LDA predicts that PbMnPAs (P3m1) has an average volume per atom of 20 A^3/atom. r2SCAN predicts that NbO₄Zr (P4/mmm) has an average volume per atom of 11 A^3/atom.